r2SCAN+D3(BJ) gives the (0001) facet of corundum-type Rh2O3 (14.0 Å thick) a conduction band minimum below the vacuum level of 4.36 eV.